AuAl (Pnma, no. 62), zinc-on-aluminum substitution, doped with 12.5% zinc by r2SCAN -> lattice constant a 6.123 Å, lattice constant b 3.546 Å, lattice constant c 6.326 Å, mean distance from the doped site to its 8 nearest neighbours 2.731 Å, change in volume per atom -0.453 %